Calculated properties

Task: estimate the r2SCAN+D3(BJ) result for triclinic As2SnSe5 in P1, no. 1.
Answer: bulk modulus B_0 12 GPa

Task: estimate the PET-OMat-S (machine-learned potential) result for monoclinic SrPb2Br5Cl in Cm, no. 8.
Answer: bulk modulus B_0 12 GPa

Q: What does PET-OMAD-S (machine-learned potential) give for BaGa3Mg in I4mm?
A: The bulk modulus B_0 is 41 GPa.

Q: What does PET-OMat-S (machine-learned potential) give for trigonal Cr3Co4Ge2 (chromium cobalt germanide) in P-3m1, no. 164?
A: The bulk modulus B_0 is 173 GPa.

Task: estimate the DFT-PBEsol result for tetragonal ordered Hf1.5Ti0.5CN in P4/mmm, no. 123.
Answer: bulk modulus B_0 267 GPa

Task: estimate the DFT-PBEsol result for hexagonal La2ZnNiSb2 (lanthanum zinc nickel antimonide) in P-6m2, no. 187.
Answer: bulk modulus B_0 79 GPa

Q: What does DFT-PBEsol give for orthorhombic ordered Sc0.25Ga0.25Al0.5N in Cmmm, no. 65?
A: The bulk modulus B_0 is 239 GPa.

Task: estimate the DFT-PBEsol result for hexagonal AuCuAl2O4 (gold copper aluminum oxide) in P-6m2, no. 187.
Answer: bulk modulus B_0 188 GPa

Task: estimate the DFT-PBEsol result for monoclinic Mn6SSe2Te3 in Pm, no. 6 (remark: not the ground state).
Answer: bulk modulus B_0 33 GPa

Task: estimate the hybrid DFT (HSE06) result for HfTi2Au in P4/mmm.
Answer: bulk modulus B_0 130 GPa

Q: What does rVV10 give for Si2Se3 in R-3m?
A: The bulk modulus B_0 is 41 GPa.

Task: estimate the PET-OMat-S (machine-learned potential) result for orthorhombic K2Mg3SnP4 (potassium magnesium tin phosphide) in C222, no. 21.
Answer: bulk modulus B_0 25 GPa